Calculations on the (010) surface plane of ferroelectric P₂S₆Sn₂ (terminated by a half-occupied layer of S, with a half-occupied layer of S and SnP beneath) with DFT (r2SCAN) yield an outward displacement of the outermost S atoms relative to the slab centre of -0.04 Å.
Calculations on a Ti_{Ge} center in Ge₄SSe₃ (P1̄, triclinic) (site 2i at 0.24 0.62 0.62, in the growth that favours it most) with r2SCAN+rVV10 with HSE06 band edges yield an E_form at the VBM (q = +2) of 1.55 eV, an E_form at the VBM (q = +1) of 1.49 eV, an E_form at the VBM (q = 0) of 2.12 eV, an E_form at the VBM (q = -1) of 3.32 eV and an E_form at the VBM (q = -2) of 4.80 eV.
With r2SCAN+rVV10, we obtain for the (001) surface of Ag2Ga2Te3S (C2) (ending in Te over Ga, from the bulk band edges) an electron affinity (EA) of 4.44 eV.
With DFT (r2SCAN), we obtain for the (001) surface of inverse spinel Zn2SnO4 (Imma) (ending in Zn over 2 O and, on the other side, ending in Sn2O4 over Zn) a γ_avg of 1.39 J/m2, an energy of occupied surface states above the valence band maximum of 0.92 eV, an unoccupied surface-state position below the conduction band edge of 0.15 eV and an azimuthally averaged mean surface stress (tensile > 0) of 0.8 N/m.
Calculations on a P_{S} center in cinnabar (HgS) with r2SCAN+rVV10 with HSE06 band edges yield a (0/-1) acceptor level above the valence band of 0.85 eV and a (0/-1) acceptor level below the conduction band of 1.36 eV.
Calculations on the (001) surface plane of Cu₂NiZn₅ (I4/mmm, tetragonal) (terminated by a half-occupied layer of Zn, with 2 Cu beneath and, on the other side, terminated by a half-occupied layer of Zn, with NiZn beneath) with DFT (r2SCAN) yield a γ_avg of 1.49 J/m2 and an azimuthally averaged mean surface stress (tensile > 0) of 0.1 N/m.
With DFT (r2SCAN), we obtain for the (101) surface plane of As₂BaCu₂ (I4/mmm, tetragonal) (As-terminated, with Cu beneath) a tensile surface stress τ averaged over in-plane directions of 1.4 N/m.
With DFT (r2SCAN), we obtain for the (311) surface plane of spinel CoRh₂S₄ (Rh-terminated, with 3 S beneath and, on the other side, terminated by 3 S, with S beneath) a γ_avg of 1.11 J/m2 and an azimuthally averaged mean surface stress (tensile > 0) of 0.4 N/m.
With DFT (r2SCAN), we obtain for the (Va_{O} + Sr_{La}) complex in hexagonal La₂O₃ a (+1/0) donor level above the valence band of 3.17 eV, a (0/-1) acceptor level above the valence band of 3.69 eV and a (-1/-3) transition level above the valence band of 4.32 eV.
With r2SCAN+rVV10, we obtain for the (101) surface of Tl5Te2Cl (I4/mcm) (ending in half a plane of Tl over Te, Tl, Cl, Tl, Te and 3 Tl) a tensile surface stress τ averaged over in-plane directions of 0.2 N/m.
With DFT (r2SCAN), we obtain for the (120) surface of Cu2FeSiS4 (Pmn21) (ending in CuS over SiS and CuS) a specific surface energy of 0.51 J/m2.
Calculations on Te vacancy in Sn2As2Te5 (P-3m1) (site 2d at 1/3 2/3 0.42) with r2SCAN+rVV10 with HSE06 band edges (remark: further charges may be stable) yield a (+2/0) transition level above the valence band of 0.08 eV and a (+2/0) transition level below the conduction band of 0.21 eV.